First-principles data

When Sr₂RuNbO₆ (P6̄2c) is calculated with r²SCAN, the average volume per atom is 12.8 Å³/atom.
When MnVN (P4/nmm) is calculated with r²SCAN, the density ρ is 6.46 g/cm3, the E_compound − E_competing phases is 58 meV per atom and the density of states at the Fermi energy is 0.37 per eV per atom.
We ran PBEsol+DMFT at 600 K with a fixed double counting, paramagnetic on Mn₅Hg (C2/m) (double counting: fixed, bands: pbesol, kelvin: 600) and found that its PM-state E_gap (DMFT) is 0.0 eV, its largest screened local moment along one axis from paramagnetic DMFT is 3.58 μB and its largest unscreened (instantaneous) local moment along one axis within DMFT is 3.73 μB.
When ZnScNb₂N₅ (P3m1) (ISPIN = 1) is calculated with r²SCAN, the average volume per atom is 12.0 Å³/atom.